Calculated properties

crystal, space group, case, theory, remark, result
Al2 I1 Li1 S3, Cm, -, HSE, -, theoretical bandgap 3.16 eV
Pb4Zn2Se3Te3, Cm, -, SOGGA, -, volume per atom 28.7 Å³/atom
LiZn2GaMg, I-4m2, -, GGA-PBEsol, doubtful: the cell is unstable against strain in DFT, elastic modulus C11 5.56 GPa; elastic modulus C12 71.71 GPa; elastic modulus C13 44.02 GPa; elastic modulus C33 79.55 GPa; elastic modulus C44 6.84 GPa
Ta5 Ti1, C2/m, -, GGA-PBEsol, -, theoretical bandgap 0.00 eV
Mn1 Ru1 W2, Fm3̄m, -, r²SCAN, -, formation enthalpy 0.30 eV atom⁻¹
H1 Se1 Tl1, P1̄, -, HSE06+D3(BJ), -, theoretical bandgap 1.20 eV
In2TeS, Pmn21, +2% uniaxial strain along [001], r²SCAN, -, cell length a 4.219 angstrom; b lattice parameter 5.026 angstrom; cell parameter along the c axis 11.27 angstrom; mass density 5.410 g/cm3; nearest-neighbor distance averaged over all atoms 2.640 angstrom; smallest first-neighbour distance of sulfur 2.549 angstrom
ZrTa3Si4Te4, I4mm, -, HSE06+D3(BJ), -, D(E) averaged from about 0.4 eV below to about 0.4 eV above EF 0.309 states/eV per atom
C1 N1 Rb1, Pmmn, -, r²SCAN, without LO-TO splitting, maximum zone-center phonon frequency (no LO-TO splitting) 2160 1/cm
In2 Rh1, I4/mcm, -, r²SCAN, doubtful, D(E) averaged from about 0.2 eV below to about 0.2 eV above EF 0.481 states/eV per atom; direction-averaged Drude plasma frequency 6.101 eV; intraband plasma energy for polarisation parallel to the basal plane 6.673 eV; intraband plasma energy for polarisation parallel to the c axis 4.754 eV; orientationally averaged ρλ figure of merit 11.45 10⁻¹⁶ Ω m²; resistivity–mean free path product in the basal plane 9.298 10⁻¹⁶ Ω m²
Ge3 Ru6 Si1 Zn2, I4mm, -, r²SCAN, -, mass density 10.21 g/cm3; nearest-neighbor distance averaged over all atoms 2.538 angstrom; cell length a 4.213 angstrom; cell parameter along the c axis 18.02 angstrom; average bond length from Si to its 8 closest atoms 2.546 angstrom; average bond length from Ge to its 8 closest atoms 2.562 angstrom
H1 Ir1 S2, P3m1, -, r²SCAN, -, directionally averaged hole effective mass (harmonic mean) 0.842 m_0